Calculated properties

Ca$_{2}$HfTiO$_{6}$ (I4/m), +1.6% uniaxial strain along [100] | DFT-HSE06 | V/N: 12.1 Å³ per atom
barium zincate (BaZnO$_{2}$) (P3$_{1}$21), +2% uniaxial strain along [0001], other dimensions held | MACE-MPA-0 (machine-learned potential) | E$_{strain}$: 2.393 meV/atom | σ (uniaxial, tension positive): 2.130 GPa
double perovskite MgLa$_{2}$GeO$_{6}$, -3% biaxial strain in the (0001) plane, other dimensions held | DFT-r2SCAN | electron band mass: 1.05 mₑ
LaV4Cu3O12 (C2/m) | PBE+U | V/N: 10.5 Å³ per atom